Computed values

At the r2SCAN with HSE06 band edges level, interstitial H in scheelite-type SrMoO4 (space group I41/a) shows an emission FWHM at 300 K for hole capture in charge state 0 of 0.69 eV.

According to r2SCAN with HSE06 band edges, N_O in magnesium metaphosphate (space group #15) (8f site at (0.08, 0.11, 0.15)) (remark: further charges may be stable) has an emission linewidth at 300 K for electron capture by the 0 charge state of 0.89 eV.